With HSE03, we obtain for the (110) surface of NbP (I41md) (14.2 Å film) (remark: doubtful: the step to a band edge, which was taken from another method's bands, may not hold here) an ionization energy of 3.88 eV. With DFT-PBEsol, we obtain for the (0 1 0) orthorhombic TiMoCo₂Si₂ surface (Pmc2₁, #26) (slab thickness = 13.8 Å) a surface energy of 3.15 J/m². Calculations on tetragonal InBiGaAlSb₄ (I-4, #82) with DFT (LDA) yield a highest zone-centre vibration of the computed cell of 279.0 cm⁻¹. Calculations on the (0 1 0) orthorhombic La₂OS₂ surface (Pnma, #62) (slab thickness = 6.1 Å) with PBE+D3(BJ) yield an ionization energy of 4.67 eV. With DFT-PBEsol, we obtain for trigonal InGa₂As₂Sb (P3m1, #156) a formation energy of -0.15 eV per atom. Calculations on the (0001) β-trisilicon tetranitride surface (slab thickness = 7.3 Å) with DFT (LDA) yield an ionization energy of 6.04 eV. Calculations on a (100)-oriented slab of tin antimonide (SnSb) (film thickness ~9 Å) with DFT (LDA) yield a density of states within about 0.2 eV of the Fermi level of 0.440 states/eV per atom. With r²SCAN+D3(BJ)-ATM, we obtain for orthorhombic Ti₂SiGeO₈ (Immm, #71) (remark: doubtful: it includes the strain energy of another functional's geometry) a formation energy of -2.83 eV per atom. With DFT-PBEsol, we obtain for the (11-20) surface of Ba2N (R-3m) (3.9 Å film) a surface energy of 0.22 J/m². With DFT (LDA), we obtain for Zn substituting for Cu (next to 4 Co, 4 Cu and 4 Fe) in Fe2Co3Cu3 (P4mm) (16.7% Zn) a density of states within about 0.4 eV of the Fermi level of 0.957 states/eV per atom, a spin polarisation near the Fermi level of -37.78 %, a net spin moment of the cell of 18.41 μB and a largest spin moment on one atom of 2.504 μB. Calculations on Te_Sb in orthorhombic ordered AlAs₀.₇₅Sb₀.₂₅ (Pmm2, #25) (on 1 of 4 sublattice sites) with DFT-r2SCAN (remark: doubtful) yield a net spin moment of the cell of 0.103 μB and a largest spin moment on one atom of 0.001 μB. Calculations on tetragonal ordered Al₀.₅Ga₀.₅P (P-4m2, #115) with DFT-PBEsol (remark: doubtful) yield a Poisson's ratio (Hill average) of 0.260 and a longitudinal speed of sound in a polycrystal of 6.828 km/s.